With r2SCAN meta-GGA, we obtain for Ag3Au5Ga6 (space group Amm2) (remark: doubtful: the cell and its end members may not have kept one structure) a mixing energy relative to Ag4Ga3 and Au4Ga3 in the I4mm structure of -44.23 meV/atom.